First-principles data

compound & space group & method & remark & result & observed \\
\hline
Ba2MnNbO6 & C2/c & r2SCAN+U & - & largest site-resolved magnetic moment 3.39 Bohr magnetons; magnetization 0.00 T; energy gain of the FM state over the most stable alternative spin configuration -7 meV per magnetic atom & - \\
VN2F2 & P4/mmm & r2SCAN+rVV10 & - & largest site-resolved magnetic moment 1.78 Bohr magnetons; magnetization 0.00 T; energy gain of the FM state over the most stable alternative spin configuration -165 meV per magnetic atom & - \\
edgarite (Nb3FeS6) & P6322, hexagonal & PBE & - & largest site-resolved magnetic moment 0.70 Bohr magnetons; magnetization 0.00 T; unsigned degree of spin polarisation at EF 0.0 %; energy gain of the FM state over the most stable alternative spin configuration -10 meV per magnetic atom & ordered moment 3.8 μB (for Fe, 4.2 K) \\
Sc2AlCrO6 & R3 & r2SCAN+U & - & largest site-resolved magnetic moment 2.38 Bohr magnetons; magnetization 0.00 T; energy gain of the FM state over the most stable alternative spin configuration -4 meV per magnetic atom & - \\
U3Pt2AuGa3 & P-62m & r²SCAN & - & largest site-resolved magnetic moment 2.28 Bohr magnetons; magnetization 0.49 T; unsigned degree of spin polarisation at EF 53 %; energy gain of the FM state over the most stable alternative spin configuration 16 meV per magnetic atom & - \\
GdCuGe & P-6m2 & r²SCAN & - & largest site-resolved magnetic moment 7.15 Bohr magnetons; magnetization 1.44 T; unsigned degree of spin polarisation at EF 11 %; energy gain of the FM state over the most stable alternative spin configuration 31 meV per magnetic atom & - \\
orthorhombic SnFe2CrGe2 & Amm2, orthorhombic & r²SCAN & - & largest site-resolved magnetic moment 2.19 Bohr magnetons; magnetization 0.73 T; unsigned degree of spin polarisation at EF 9 %; energy gain of the FM state over the most stable alternative spin configuration 17 meV per magnetic atom & - \\
12R-FeNaCs2F6 & R-3m, rhombohedral & PBE & - & largest site-resolved magnetic moment 3.94 Bohr magnetons; magnetization 0.00 T; energy gain of the FM state over the most stable alternative spin configuration -1 meV per magnetic atom & - \\
orthorhombic FeNbScB2 & Cmmm, orthorhombic & r²SCAN & - & largest site-resolved magnetic moment 1.42 Bohr magnetons; magnetization 0.00 T; unsigned degree of spin polarisation at EF 0.0 %; energy gain of the FM state over the most stable alternative spin configuration -57 meV per magnetic atom & - \\
tetragonal CoKO2 & P41212, tetragonal & r2SCAN+U & - & largest site-resolved magnetic moment 2.70 Bohr magnetons; magnetization 0.00 T; energy gain of the FM state over the most stable alternative spin configuration -238 meV per magnetic atom & - \\
Fe2RhIr & Fm-3m & r²SCAN & - & largest site-resolved magnetic moment 3.39 Bohr magnetons; magnetization 0.00 T; unsigned degree of spin polarisation at EF 0.0 %; energy gain of the FM state over the most stable alternative spin configuration -42 meV per magnetic atom & - \\
cubic MnSiF6 & Fm-3m, cubic & r²SCAN & - & largest site-resolved magnetic moment 4.27 Bohr magnetons; magnetization 0.00 T; energy gain of the FM state over the most stable alternative spin configuration -2.4 meV per magnetic atom & - \\
rhombohedral Pt8Gd & R-3m, rhombohedral & PBE & - & largest site-resolved magnetic moment 6.91 Bohr magnetons; magnetization 0.49 T; unsigned degree of spin polarisation at EF 1 %; energy gain of the FM state over the most stable alternative spin configuration 1 meV per magnetic atom & - \\
K2CuMnF6 & I4/mmm & r²SCAN & - & largest site-resolved magnetic moment 3.92 Bohr magnetons; magnetization 0.34 T; energy gain of the FM state over the most stable alternative spin configuration 71 meV per magnetic atom & - \\
rhombohedral HfCu3Cs2F12 & R-3m, rhombohedral & r²SCAN & the magnetic order is undecided & largest site-resolved magnetic moment 0.76 Bohr magnetons; magnetization 0.04 T; energy gain of the FM state over the most stable alternative spin configuration -34 meV per magnetic atom & - \\
rhombohedral MnKCl4 & R-3, rhombohedral & PBE & - & largest site-resolved magnetic moment 3.45 Bohr magnetons; magnetization 0.27 T; energy gain of the FM state over the most stable alternative spin configuration 18 meV per magnetic atom & - \\
rhombohedral InTlCo4Ti2 & R-3m, rhombohedral & r²SCAN & - & largest site-resolved magnetic moment 1.44 Bohr magnetons; magnetization 0.00 T; unsigned degree of spin polarisation at EF 0.0 %; energy gain of the FM state over the most stable alternative spin configuration -75 meV per magnetic atom & - \\
trigonal Ir3Cr2 & P-3m1, trigonal & r²SCAN & - & largest site-resolved magnetic moment 2.61 Bohr magnetons; magnetization 0.00 T; unsigned degree of spin polarisation at EF 0.0 %; energy gain of the FM state over the most stable alternative spin configuration -313 meV per magnetic atom & - \\
cubic TcAg2Cl6 & Fm-3m, cubic & r2SCAN+rVV10 & - & largest site-resolved magnetic moment 1.98 Bohr magnetons; magnetization 0.00 T; energy gain of the FM state over the most stable alternative spin configuration -35 meV per magnetic atom & - \\
orthorhombic NiGd2 & Pnma, orthorhombic & PBE & - & largest site-resolved magnetic moment 6.98 Bohr magnetons; magnetization 0.00 T; unsigned degree of spin polarisation at EF 0.0 %; energy gain of the FM state over the most stable alternative spin configuration -9 meV per magnetic atom & - \\
orthorhombic NbFeCl8 & Cmcm, orthorhombic & r2SCAN+U+rVV10 & - & largest site-resolved magnetic moment 3.85 Bohr magnetons; magnetization 0.00 T; energy gain of the FM state over the most stable alternative spin configuration -6 meV per magnetic atom & - \\
orthorhombic V2KO4 & Pmmn, orthorhombic & r2SCAN+U & the magnetic order is undecided & largest site-resolved magnetic moment 1.40 Bohr magnetons; magnetization 0.37 T; energy gain of the FM state over the most stable alternative spin configuration 0.0 meV per magnetic atom & - \\
triclinic Cr2LaSrO6 & P1, triclinic & r2SCAN+U & - & largest site-resolved magnetic moment 2.26 Bohr magnetons; magnetization 0.00 T & - \\
CsMnCl3 & R-3m & PBE & - & largest site-resolved magnetic moment 4.32 Bohr magnetons; magnetization 0.00 T; energy gain of the FM state over the most stable alternative spin configuration -61 meV per magnetic atom & - \\
tetragonal MnKRbCl5 & P4/nmm, tetragonal & r2SCAN+U & - & largest site-resolved magnetic moment 3.71 Bohr magnetons; magnetization 0.00 T; energy gain of the FM state over the most stable alternative spin configuration -1 meV per magnetic atom & - \\
triclinic CrMn3O8 & P1, triclinic & r2SCAN+U & - & largest site-resolved magnetic moment 2.68 Bohr magnetons; magnetization 0.00 T; energy gain of the FM state over the most stable alternative spin configuration -13.5 meV per magnetic atom & - \\
orthorhombic Ni2Y3 & Cmmm, orthorhombic & r²SCAN & - & largest site-resolved magnetic moment 0.13 Bohr magnetons; magnetization 0.06 T; unsigned degree of spin polarisation at EF 3 %; energy gain of the FM state over the most stable alternative spin configuration 20 meV per magnetic atom & - \\
orthorhombic VOBr2 & Immm, orthorhombic & r2SCAN+rVV10 & - & largest site-resolved magnetic moment 0.80 Bohr magnetons; magnetization 0.00 T; energy gain of the FM state over the most stable alternative spin configuration -1 meV per magnetic atom & - \\
LuFe4Si2 & P42/mnm & PBEsol & the magnetic order is undecided & largest site-resolved magnetic moment 0.92 Bohr magnetons; magnetization 0.45 T; unsigned degree of spin polarisation at EF 21 %; energy gain of the FM state over the most stable alternative spin configuration 4 meV per magnetic atom & - \\
LiCr2F6 & C2 & r²SCAN & - & largest site-resolved magnetic moment 3.11 Bohr magnetons; magnetization 0.83 T; energy gain of the FM state over the most stable alternative spin configuration 4 meV per magnetic atom & - \\
tetragonal NbNiSr2O6 & I4/mmm, tetragonal & r²SCAN & - & largest site-resolved magnetic moment 1.36 Bohr magnetons; magnetization 0.00 T; energy gain of the FM state over the most stable alternative spin configuration -71.1 meV per magnetic atom & - \\
Cs2PbNiF6 & Fm-3m & r2SCAN+U & - & largest site-resolved magnetic moment 1.75 Bohr magnetons; magnetization 0.00 T; energy gain of the FM state over the most stable alternative spin configuration -3 meV per magnetic atom & - \\